Simulation summary

When a neutral Co-on-Ta antisite (Co$_{\mathrm{Ta}}$) in Ti$_{2}$Ta$_{2}$Co [I4/mmm] (25 atoms per supercell) is calculated with optB86b-vdW (remark: doubtful: the average over energy may be far from the value at the Fermi level itself, and can even change the other way), the density of states within about 0.4 eV of the Fermi level is 1.071 states/eV per atom.

When Ta at the Ti position (Ta$_{\mathrm{Ti}}$) in TiPtGa [P6$_{3}$/mmc] (site fraction 1/12) is calculated with PET-MAD-S 1.6 (machine-learned potential), the substitution energy is 0.86 eV.

We ran r²SCAN on the Tl$_{3}$AsSe$_{3}$ (11$\bar{2}$0) surface [R3m] (9.8 Å thick film) and found that its surface energy is 0.24 J/m².

We ran r²SCAN on ordered Mg$_{1.5}$Zn$_{0.5}$Au [P4/mmm] and found that its formation energy is -0.44 eV per atom.

When Cr at the Ag position (Cr$_{\mathrm{Ag}}$) in AgBC$_{4}$N$_{4}$ [P$\bar{4}$3m] (site fraction 1/4) is calculated with r²SCAN, the net spin moment of the cell is 5 μB.

When La at the Ti position (La$_{\mathrm{Ti}}$) in B2 TiRu (site fraction 1/16) is calculated with SOGGA, the density of states within about 0.4 eV of the Fermi level is 0.380 states/eV per atom.

We ran GGA-PBEsol on a neutral O interstitial (O$_{\mathrm{i}}$) in Sr$_{3}$GeO$_{5}$ [P$\bar{4}$3m] (vs. pure elements, 36 atoms/cell) and found that its formation energy is -0.29 eV.

When a sheet of La$_{2}$PbI$_{2}$ [R$\bar{3}$m] (2 layers thick) is calculated with LDA, the ionization potential is 4.43 eV.

When Mg$_{2}$Rh$_{4}$AlSi [P4/mmm] is calculated with r²SCAN, the calculated band gap is 0.00 eV.

When a sheet of PtSe$_{2}$ [R$\bar{3}$m] (3 layers thick) is calculated with r2SCAN+D3(BJ), the ionization potential is 5.41 eV.

We ran r2SCAN+rVV10 on the Zr$_{6}$CO$_{2}$ (10$\bar{1}$0) surface [P$\bar{3}$1m] (9.7 Å thick film) and found that its density of states within about 0.2 eV of the Fermi level is 0.798 states/eV per atom.

When a (110) film of Pt$_{3}$Ag$_{7}$ (~9 Å thick ({111} of the parent cubic lattice)) is calculated with r²SCAN, the work function is 4.84 eV.

When BaPbNb$_{2}$O$_{6}$ [P4/mmm] is calculated with BEEF-vdW, the density of states within about 0.4 eV of the Fermi level is 0.307 states/eV per atom.

We ran HISS on the (100) surface of YFeF6 [C2/m] (5.2 Å film) and found that its ionization potential is 11.36 eV.

When Rb substituting for Ba in scheelite-type BaWO4 [I41/a] (1 in 4) is calculated with GGA-PBEsol, the substitution energy is 5.50 eV.

When a neutral Ti vacancy (site 7 of 7) in Ti7VC2N6 [P1] (32-atom cell, from the pure elements) is calculated with SOGGA (remark: doubtful: it includes the strain energy of another functional's geometry), the formation energy is 5.79 eV.

We ran TM on Ag at the Cd position (Ag$_{\mathrm{Cd}}$) in Mg$_{4}$CdZnS$_{6}$ [P2/m] (site fraction 1/4) and found that its net spin moment of the cell is 0.993 μB and its largest spin moment on one atom is 0.227 μB.

We ran MACE-MPA-0 (machine-learned potential) on the MoCu$_{5}$ (110) surface [P4/mmm] (9.0 Å thick film) and found that its surface energy is 1.60 J/m².

When Mg2Au4AgAl [R-3m] is calculated with r²SCAN, the formation energy is -0.45 eV per atom.

We ran GGA-PBEsol on the In$_{5}$Sn (10$\bar{1}$0) surface [R32] (9.9 Å thick film) and found that its work function is 3.99 eV.

We ran BLYP on the (100) surface of YCuBi2 [P4/nmm] (4.5 Å film) and found that its electron affinity is 3.47 eV.

When Ga$_{3}$AlN$_{3}$As [Pm] is calculated with HSE, the density of states within about 0.4 eV of the Fermi level is 0.029 states/eV per atom.

When AlBiV$_{2}$O$_{8}$ [P$\bar{1}$] is calculated with GGA-PBEsol, the volume is 11.2 Å³ per atom.

When a neutral As interstitial (As$_{\mathrm{i}}$) in Ta$_{2}$Nb$_{2}$As$_{5}$P$_{3}$ [Cm] (36 atoms per supercell) is calculated with r²SCAN (remark: doubtful: a label or description may not fit the structure that was computed), the largest shift of a host atom is 2.318 Å.